Calculations on aqueous [Cu(C2H3O2)3]²⁻ (distorted T-shaped, singlet, ligand bound by 3 carboxyl O; ligand, in any protonation state: acetate) with B3LYP-D4/C-PCM with no outer waters yield a shortest Cu–O(carboxyl) bond length of 1.939 Å and a longest Cu–O(carboxyl) bond length of 2.281 Å.